Calculated properties

clean amorphous InGaZnO4, surface Zn atom (bonded to 3 O, and to Cl of the adsorbate; 1.6 Å below the adsorbate-free surface's top heavy atom) beside intact adsorbed AlMe2Cl, adsorbed at a surface density of 0.86 × 10¹⁴ per cm²
functional: HSE06 ΔSCF on r2SCAN+rVV10 geometries
remark: its lab check passed, but had no case like this; one small patch, and a learned potential made the glass; its calibration, in a metal, may not carry over; at best metastable, as a reacted form is lower
Zn 2p3/2 XPS peak position on a binding-energy scale zeroed at the adsorbate-free surface's vacuum level and calibrated with one measured line: 1027.65 eV